Calculated properties

## Sn$_8$In$_2$Ba in C2/m
r2SCAN meta-GGA results
imaginary dielectric function ε$_2$ (interband only) at 3 eV: 14
imaginary dielectric function ε$_2$ (interband only) at 5 eV: 3.0

## Al$_3$AgMg in P2$_1$/m
r2SCAN meta-GGA results
imaginary dielectric function ε$_2$ (interband only) at 3 eV: 12
imaginary dielectric function ε$_2$ (interband only) at 5 eV: 2.2

## IrLaGeO in P4/nmm
r2SCAN meta-GGA results
imaginary dielectric function ε$_2$ (interband only) at 0.5 eV: 0.07
imaginary dielectric function ε$_2$ (interband only) at 0.75 eV: 0.19
imaginary dielectric function ε$_2$ (interband only) at 1 eV: 4.5
imaginary dielectric function ε$_2$ (interband only) at 1.25 eV: 6.2
imaginary dielectric function ε$_2$ (interband only) at 1.5 eV: 6.5
imaginary dielectric function ε$_2$ (interband only) at 2 eV: 19

## Ru$_2$LaAs$_2$ in P4/nmm
r2SCAN meta-GGA results
imaginary dielectric function ε$_2$ (interband only) at 3 eV: 11
imaginary dielectric function ε$_2$ (interband only) at 5 eV: 10

## IrNiTa in Cmcm
r2SCAN meta-GGA results
imaginary dielectric function ε$_2$ (interband only) at 0.5 eV: 79
imaginary dielectric function ε$_2$ (interband only) at 0.75 eV: 48
imaginary dielectric function ε$_2$ (interband only) at 1 eV: 37
imaginary dielectric function ε$_2$ (interband only) at 1.25 eV: 28
imaginary dielectric function ε$_2$ (interband only) at 1.5 eV: 25
imaginary dielectric function ε$_2$ (interband only) at 2 eV: 21

## Mg4Ag5Ga2 in C2/m
r2SCAN meta-GGA results
imaginary dielectric function ε$_2$ (interband only) at 0.5 eV: 111
imaginary dielectric function ε$_2$ (interband only) at 0.75 eV: 65
imaginary dielectric function ε$_2$ (interband only) at 1 eV: 43
imaginary dielectric function ε$_2$ (interband only) at 1.25 eV: 28
imaginary dielectric function ε$_2$ (interband only) at 1.5 eV: 24
imaginary dielectric function ε$_2$ (interband only) at 2 eV: 20

## LaY2P in R-3m
r2SCAN+rVV10 results
imaginary dielectric function ε$_2$ (interband only) at 3 eV: 7.3
imaginary dielectric function ε$_2$ (interband only) at 5 eV: 4.7

## SnAg$_2$Ba$_2$ in C2/c
r2SCAN meta-GGA results
imaginary dielectric function ε$_2$ (interband only) at 3 eV: 8.1
imaginary dielectric function ε$_2$ (interband only) at 5 eV: 4.6

## InCoLa$_3$ in C2/m
r2SCAN meta-GGA results
imaginary dielectric function ε$_2$ (interband only) at 0.5 eV: 64
imaginary dielectric function ε$_2$ (interband only) at 0.75 eV: 37
imaginary dielectric function ε$_2$ (interband only) at 1 eV: 34
imaginary dielectric function ε$_2$ (interband only) at 1.25 eV: 29
imaginary dielectric function ε$_2$ (interband only) at 1.5 eV: 28
imaginary dielectric function ε$_2$ (interband only) at 2 eV: 23

## ZrAu6In in C2/m
r2SCAN meta-GGA results
imaginary dielectric function ε$_2$ (interband only) at 3 eV: 16
imaginary dielectric function ε$_2$ (interband only) at 5 eV: 7.1

## Rh$_2$LaGe$_2$ in P4/nmm
r2SCAN meta-GGA results
imaginary dielectric function ε$_2$ (interband only) at 0.5 eV: 56
imaginary dielectric function ε$_2$ (interband only) at 0.75 eV: 51
imaginary dielectric function ε$_2$ (interband only) at 1 eV: 47
imaginary dielectric function ε$_2$ (interband only) at 1.25 eV: 29
imaginary dielectric function ε$_2$ (interband only) at 1.5 eV: 17
imaginary dielectric function ε$_2$ (interband only) at 2 eV: 12

## ZnTiHf in P4/mmm
r2SCAN meta-GGA results
imaginary dielectric function ε$_2$ (interband only) at 0.5 eV: 28
imaginary dielectric function ε$_2$ (interband only) at 0.75 eV: 21
imaginary dielectric function ε$_2$ (interband only) at 1 eV: 26
imaginary dielectric function ε$_2$ (interband only) at 1.25 eV: 25
imaginary dielectric function ε$_2$ (interband only) at 1.5 eV: 25
imaginary dielectric function ε$_2$ (interband only) at 2 eV: 28

## ordered TiFeCoIn$_{0.5}$Al$_{0.5}$ in P$\bar{4}$m2
r2SCAN meta-GGA results
imaginary dielectric function ε$_2$ (interband only) at 3 eV: 20
imaginary dielectric function ε$_2$ (interband only) at 5 eV: 8.2

## SnScLa$_2$O in P4/mmm
r2SCAN meta-GGA results
imaginary dielectric function ε$_2$ (interband only) at 0.5 eV: 60
imaginary dielectric function ε$_2$ (interband only) at 0.75 eV: 47
imaginary dielectric function ε$_2$ (interband only) at 1 eV: 39
imaginary dielectric function ε$_2$ (interband only) at 1.25 eV: 21
imaginary dielectric function ε$_2$ (interband only) at 1.5 eV: 13
imaginary dielectric function ε$_2$ (interband only) at 2 eV: 14

## In$_2$MgSc in P4/mmm
r2SCAN meta-GGA results
imaginary dielectric function ε$_2$ (interband only) at 3 eV: 12
imaginary dielectric function ε$_2$ (interband only) at 5 eV: 7.8

## WTi$_2$Ge$_6$ in C222
r2SCAN meta-GGA results
imaginary dielectric function ε$_2$ (interband only) at 0.5 eV: 48
imaginary dielectric function ε$_2$ (interband only) at 0.75 eV: 33
imaginary dielectric function ε$_2$ (interband only) at 1 eV: 26
imaginary dielectric function ε$_2$ (interband only) at 1.25 eV: 27
imaginary dielectric function ε$_2$ (interband only) at 1.5 eV: 25
imaginary dielectric function ε$_2$ (interband only) at 2 eV: 29